1. BaCdPCl [R3m, #160], same cell size and shape as BaSrPCl: DFT-HSE06 calculated band gap 1.73 eV
2. Xe [Im-3m, #229], +3.6% [001]/[110] shear strain: DSH calculated band gap 10.25 eV; vs lab value: unstrained Xe (fcc, Fm-3m): band gap = 9.3 eV
3. Zr3S2Te2Se2 [P1, #1], ordering with P1 symmetry, 60% of pairs unlike: DFT (LDA) (remark: doubtful: the gap is so narrow that the bands may be crossed or inverted) calculated band gap 0.03 eV
4. VF4 [P21/c], no spin: TASK calculated band gap 0.00 eV
5. YAgSTe [R-3m], on the lattice of YAuSTe: DFT-HSE06 calculated band gap 1.42 eV
6. rhombohedral KNbO3: DSH calculated band gap 4.94 eV
7. Zr2Fe8SiGe3 [Amm2, #38], antiferromagnetic order between adjacent (100) planes: HISS calculated band gap 0.00 eV
8. LaInCdTeSe2 [Pm, #6], same cell size and shape as LaInZnTeSe2: SOGGA calculated band gap 1.09 eV
9. VSnPtS6 [P3m1, #156]: TASK calculated band gap 0.00 eV
10. PbGeAs2 [I-42d, #122]: M06-2X calculated band gap 2.37 eV
11. NiPd2CuSn4 [C2/m, #12], -1.2% axial strain in the [001] direction: DFT-r2SCAN calculated band gap 0.00 eV
12. Sr3Cr2O8 [R-3m, #166]: DFT-r2SCAN calculated band gap 0.00 eV
13. WTa2S4Se2 [P3m1, #156]: DFT (LDA) calculated band gap 0.00 eV
14. C3H12AlN [R3m], on the lattice of C3H12GaN: DFT-PBEsol calculated band gap 5.13 eV
15. TiMo2TaS8 [P-6m2, #187], +1.6% axial strain in the [1-100] direction: HSE06+D3(BJ) calculated band gap 0.00 eV
16. CdI2-type FeBr2 [P-3m1], spins up-up-down: DFT-HSE06 (remark: doubtful: the run may have ended in a false, metastable or unconverged electronic or spin state) calculated band gap 0.00 eV
17. Pd3Cu2In2 [R-3m], +1% biaxial strain in the (0001) plane: HLE17 calculated band gap 0.00 eV
18. Cs2MgPbP2 [P-4m2, #115]: DFT-HSE06 calculated band gap 0.00 eV
19. Zr3Co3Zn2Hg [Amm2, #38], -4.5% (001) biaxial strain, out-of-plane dimension fixed: DFT-HSE06 calculated band gap 0.00 eV
20. Mg3YTe4 [Cmmm, #65], +3% (001) biaxial strain, out-of-plane dimension fixed: DFT-r2SCAN calculated band gap 0.00 eV
21. Ga2AlN2P [P3m1], at 5 GPa: DFT-HSE06 calculated band gap 0.00 eV
22. CsCl-type MnRh: HISS calculated band gap 0.00 eV
23. RaMnSO6 [P312], at 6 GPa: HSE12s calculated band gap 4.10 eV
24. Sc2CO [R-3m, #166]: DFT-HSE06 calculated band gap 1.33 eV